Ir5Ni (space group Cmmm) (on the lattice of Ir5Pt) was studied in PBEsol, where its mean density of states in a window of roughly ±0.2 eV centred on EF equals 1.339 states/eV per atom.
Within PBEsol, Sc3Au2In (space group P4/mmm, no. 123) is found to have a mean density of states in a window of roughly ±0.2 eV centred on EF of 0.778 states/eV per atom, a G_Hill of 36.69 GPa, a VRH-averaged elastic modulus E of 97.83 GPa, a c11 of 132.3 GPa, a c12 of 78.65 GPa and a c13 of 86.98 GPa.
MoPtCo (space group Cmmm) was studied in PBEsol, where its mean density of states in a window of roughly ±0.2 eV centred on EF equals 1.141 states/eV per atom, its G_Hill equals 128.1 GPa, its VRH-averaged elastic modulus E equals 334.3 GPa, its Poisson's ratio (Hill) equals 0.305, its polycrystalline longitudinal elastic wave velocity vl equals 5.620 km s⁻¹ and its speed of sound (shear waves, polycrystal) equals 2.976 km s⁻¹.
Within optB88-vdW, Hf4Si2CN (space group P-3m1, no. 164) is found to have a mean density of states in a window of roughly ±0.2 eV centred on EF of 0.359 states/eV per atom.
Co2C (space group Pnnm, no. 58) was studied in PBEsol, where its mean density of states in a window of roughly ±0.2 eV centred on EF equals 0.938 states/eV per atom.
PdHgCu3 (space group C2/c, no. 15) was studied in HSE12, where its mean density of states in a window of roughly ±0.2 eV centred on EF equals 0.209 states/eV per atom.
WMoRuCu (space group Pmm2) (at 7.5 GPa) was studied in r²SCAN, where its mean density of states in a window of roughly ±0.2 eV centred on EF equals 0.689 states/eV per atom and its mean carrier speed at the Fermi energy equals 4.270 10⁵ m/s.
Ca8Pd (space group Fm-3m, no. 225) was studied in LDA (remark: doubtful), where its mean density of states in a window of roughly ±0.2 eV centred on EF equals 0.922 states/eV per atom, its Poisson's ratio (Hill) equals 0.306, its polycrystalline longitudinal elastic wave velocity vl equals 4.297 km s⁻¹, its speed of sound (shear waves, polycrystal) equals 2.271 km s⁻¹ and its Debye temperature (elastic) equals 231.0 K.
Within r²SCAN, Ca3ZnO (space group Pm-3m, no. 221) (-1% biaxial strain in the (110) plane) is found to have a mean density of states in a window of roughly ±0.2 eV centred on EF of 0.563 states/eV per atom, an E_strain of 1.535 meV per atom and a ⟨σ∥⟩ (tension positive) of -1.139 GPa.
Sr2WTiO6 (space group C2/m) (-2.4% uniaxial strain along [100], other dimensions held) was studied in PBEsol, where its mean density of states in a window of roughly ±0.2 eV centred on EF equals 0.270 states/eV per atom and its uniaxial normal stress (compression negative) equals -7.954 GPa.
GeP (space group R-3m, no. 166) (on the lattice of SiP) was studied in r2SCAN+D3(BJ), where its mean density of states in a window of roughly ±0.2 eV centred on EF equals 0.037 states/eV per atom, its G_Hill equals 40.15 GPa, its VRH-averaged elastic modulus E equals 97.44 GPa, its c11 equals 192.8 GPa, its c12 equals 48.39 GPa and its c13 equals 17.92 GPa.
Within LDA (VWN), PuPt3 (space group Pm-3m) (remark: doubtful) is found to have a mean density of states in a window of roughly ±0.2 eV centred on EF of 3.076 states/eV per atom, a spin polarisation near the Fermi level of 93.62 % and a largest on-site spin moment of 4.284 μB.
Ti2Rh3 (space group Immm, no. 71) was studied in r²SCAN, where its mean density of states in a window of roughly ±0.2 eV centred on EF equals 0.689 states/eV per atom.
Ta4Mo3Ir (space group Pmmm, no. 47) (+0.8% biaxial strain in the (001) plane) was studied in PBEsol, where its mean density of states in a window of roughly ±0.2 eV centred on EF equals 0.561 states/eV per atom, its E_strain equals 2.478 meV per atom and its ⟨σ∥⟩ (tension positive) equals 3.036 GPa.
Within LDA, SbPTe3 (space group C2/m, no. 12) is found to have a mean density of states in a window of roughly ±0.2 eV centred on EF of 0.089 states/eV per atom.
AgInSn (space group C2/m) (+2% uniaxial strain along [001]) was studied in mBEEF, where its mean density of states in a window of roughly ±0.2 eV centred on EF equals 0.446 states/eV per atom.